DFT results

With r2SCAN+rVV10, we obtain for the ligand transfer F* + CF3COOH → CF3COO* + HF, which hands CF3COO to a top La atom (originally bonded to 9 F) on LaF₃(0001) slab (1.33 nm^2 surface supercell) (remark: the saddle covers only part of the step; the saddle may be that of another motion) a O-La distance at the transition state (a bond that the reaction forms) of 2.58 Å, a H-F distance at the transition state (a bond that the reaction forms) of 0.98 Å, a H-O distance at the transition state (a bond that the reaction breaks) of 1.50 Å and a lower bound on the transition state's imaginary frequency of 34 cm-1.